First-principles data

| formula | system | theory | remark | net Bader charge of the carbon atom in the ground state [e] | final-state Bader charge of C, including the core-hole charge [e] | increase in the adsorbate's Bader electron population with the core hole (an overestimate of the charge transfer) | spread of initial-state C 1s binding-energy shifts over like sites (maximum minus minimum) [eV] |
|---|---|---|---|---|---|---|---|
| α-cristobalite SiO2(101) with 4.9 single silanols per nm² | C atom (in C16H36MgN4; bonded to 3 H and C; C-C 1.52 Å; one of 8 alike) of reacted bis(N,N'-diisopropylacetamidinato)magnesium (turned into C16H36MgN4 (with H2 from the slab, on O)), coverage 0.61 per nm² | r2SCAN on r2SCAN+rVV10 geometries | other products may be lower | 0.06 | -1.11 | 0.06 | 0.61 |